DFT results

Calculations on an In atom (bonded to 6 O; 2.59 Å from the defect) at an O vacancy holding two H (charge +2; as one H on metal and a hydroxyl; the missing O was bonded to 1 In, 1 Ga and 1 Zn; nearest metals Zn at 1.7 Å, Ga at 2.0 Å, In at 2.8 Å, Zn at 3.3 Å and Zn at 3.3 Å) in amorphous In-Ga-Zn-O (In:Ga:Zn = 5:1:6) with DFT-r2SCAN (remark: such values missed their lab check, which had only other elements; a learned potential made the glass) yield a C_Q(¹¹⁵In) of -90 MHz and a quadrupolar asymmetry of 0.36.